Computed values

HfTaVC<sub>2</sub> [R3m, no. 160]
functional: PBEsol
resistivity times mean free path, ρλ (along c): 22.26 10⁻¹⁶ Ω m²

HfRuNiSi<sub>2</sub> [I-4m2, no. 119]
functional: PBEsol
resistivity times mean free path, ρλ (along c): 8.654 10⁻¹⁶ Ω m²

TiNb<sub>2</sub>CN<sub>2</sub> [P-6m2, no. 187]
functional: PBEsol
resistivity times mean free path, ρλ (along c): 12.36 10⁻¹⁶ Ω m²

VCr<sub>2</sub>N<sub>3</sub> [R32, no. 155]
functional: PBE
resistivity times mean free path, ρλ (along c): 6.026 10⁻¹⁶ Ω m²

TiTaNbC<sub>3</sub> [I4mm, no. 107]
functional: PBEsol
resistivity times mean free path, ρλ (along c): 8.527 10⁻¹⁶ Ω m²

Zr2HfC3 [I4/mmm]
functional: PBE
resistivity times mean free path, ρλ (along c): 31.98 10⁻¹⁶ Ω m²

L10 NiCu
functional: revPBE
resistivity times mean free path, ρλ (along c): 9.221 10⁻¹⁶ Ω m²

Fe<sub>2</sub>ZrSi<sub>2</sub> [I4/mmm, no. 139]
functional: PBEsol
resistivity times mean free path, ρλ (along c): 9.349 10⁻¹⁶ Ω m²

Al2NbRu3 [P4/mmm]
functional: PBEsol
resistivity times mean free path, ρλ (along c): 11.88 10⁻¹⁶ Ω m²

γ''-NbNi3 [I4/mmm]
functional: PBE
remark: doubtful
resistivity times mean free path, ρλ (along c): 19.79 10⁻¹⁶ Ω m²

rhombohedral Bi [R-3m], at 3 GPa
functional: PBE
remark: doubtful
resistivity times mean free path, ρλ (along c): 121.6 10⁻¹⁶ Ω m²

InNi3 [I4/mmm]
functional: PBEsol
resistivity times mean free path, ρλ (along c): 6.812 10⁻¹⁶ Ω m²